{"compound": "A15 Ta3Au", "space_group": "Pm-3n", "system": "Bi substituting for Ta, 1 in 24", "method": "HSE06", "density of states within about 0.4 eV of the Fermi level [states/eV per atom]": 0.759}
{"compound": "Ga4TeSeS2", "space_group": "Pm", "system": "sheet, 3 layers", "method": "mTASK", "remark": "doubtful", "electron affinity [eV]": 2.7}